Calculated properties

HSE06 run on hexagonal lanthana, missing lanthanum atom (V_La), charge 0, spin 1/2, about C1 symmetry, nucleus: O with 1 O at 1.33 Å and 5 La at 2.78 to 2.91 Å, 1.33 Å from the atom with the most spin (remark: a lower, rearranged state exists; the state is in doubt) finished: ¹⁷O isotropic hyperfine coupling constant = -33.2 MHz, ¹⁷O dipolar hyperfine coupling T (A∥ = a_iso + 2T) = -67.8 MHz, local spin population from Voronoi analysis = 0.382 electrons, site-projected net spin of s character (PAW sphere) = 0.006 electrons, integrated p spin density inside the atomic PAW sphere = 0.313 electrons